Calculated properties

[PET-OMat-S (machine-learned potential)] 3R-WS2 (space group R3m), neutral S vacancy (site 2 of 2), 36-atom cell, W-rich (remark: doubtful: it includes the strain energy of another functional's geometry): formation energy = 1.53 eV
[DFT (LDA)] CsCu4As3 (space group P4/mmm), Si substituting for As (8-fold site), 1 in 12: density of states within about 0.4 eV of the Fermi level = 0.476 states/eV per atom
[DFT-r2SCAN] tetragonal CoNiSi4 (space group #123), neutral nickel-site vacancy, supercell size: 24 atoms: density of states within about 0.4 eV of the Fermi level = 0.217 states/eV per atom
[DFT-PBE] body-centered cubic Nb (001), film thickness 14.7 Å: density of states within about 0.2 eV of the Fermi level = 1.161 states/eV per atom
[HSE06@PBE] Al2TeSe, neutral Se vacancy in a sheet, 36-atom cell (remark: doubtful): electron affinity = 4.01 eV
[DFT (LDA)] rhombohedral Ge7Si (space group #160), neutral silicon-site vacancy, supercell size: 32 atoms: net spin moment of the cell = 0.001 μB, largest spin moment on one atom = 0.000 μB
[DFT-PBEsol] zinc blende GaAs, neutral hydrogen interstitial, supercell size: 32 atoms: computed widest gap near the Fermi level = 0.407 eV, computed gap between filled and empty levels = 0.000 eV [lab value: undoped GaAs (sphalerite, F-43m): band gap 1.43 eV (at Γ)]
[rev-vdW-DF2] monoclinic Mo2Te3S (space group #8): mean spacing of the layers = 6.947 Å
[DFT-r2SCAN] beta-TaNO (001) (space group #14), film thickness 5.1 Å (remark: doubtful: it includes the strain energy of another functional's geometry): surface energy = 1.63 J/m²
[DFT (LDA)] trigonal PbSiN2 (space group #156), two-dimensional (2D) nanosheet, thickness 1 layer (remark: doubtful): electron affinity = 4.99 eV
[DFT (LDA)] FeNi2 (space group Pmmm), (110) surface, 8.1 Å film (remark: doubtful: it includes the strain energy of another functional's geometry): surface energy = 2.94 J/m²
[DFT-r2SCAN] monoclinic MnPtS4 (space group #10), two-dimensional (2D) nanosheet, 2L: electron affinity = 5.53 eV
[DFT-PBE] monoclinic TiVGeSi3 (100) (space group #5), film thickness 4.1 Å: work function = 4.19 eV
[DFT-r2SCAN] monoclinic W2AlGaB2 (space group #5), aluminum-site zinc, 1-in-5 replacement: density of states within about 0.4 eV of the Fermi level = 0.189 states/eV per atom
[DFT-PBE] cubic FeW3 (space group #225): density of states within about 0.2 eV of the Fermi level = 0.540 states/eV per atom, mean Fermi velocity = 3.130 10⁵ m/s, spin polarisation near the Fermi level = 16.59 %, largest spin moment on one atom = 2.001 μB
[rev-vdW-DF2] trigonal TiPtSe4 (space group #164), selenium-site arsenic (next to 3 Ti), 1-in-16 replacement (remark: doubtful: it includes the strain energy of another functional's geometry): substitution energy = 1.29 eV
[PBE+D2] MoGeSi (space group I4mm): density of states within about 0.2 eV of the Fermi level = 0.122 states/eV per atom
[DFT (LDA)] rhombohedral Ge7Si3 (space group #160), neutral silicon-site vacancy (site 2 of 3), supercell size: 30 atoms: computed gap between filled and empty levels = 0.000 eV
[DFT-r2SCAN] rhombohedral CdGeO3 (space group #167), germanium-site antimony, 1-in-8 replacement: lattice constant a = 5.330 Å, lattice constant c = 13.10 Å, mean distance from the doped site to its 6 nearest neighbours = 2.005 Å, change in volume per atom = 3.525 %
[SCAN] orthorhombic WMoGeSi3 (010) (space group #38), film thickness 6.8 Å: work function = 4.36 eV
[HSE06@PBE] α-cristobalite SiO2 (space group P43212), (001) surface, 7.0 Å film: computed band gap = 5.48 eV [lab value: bulk SiO2 (phase not stated): band gap 9.0 eV (300 K)]
[mBJ] rutile TiO2 (space group #136): computed widest gap near the Fermi level = 2.710 eV, computed gap between filled and empty levels = 2.710 eV [lab value: band gap 3.0 eV (rutile)]
[SCAN] rhombohedral PbSnS2 (11-20) (space group #166), film thickness 8.4 Å: computed band gap = 1.31 eV [lab value: bulk PbSnS2 (Pnma): optical gap 1.05 eV]
[MACE-MPA-0 (machine-learned potential)] cubic Lu3ScS4 (space group #221): volume = 19.3 Å³ per atom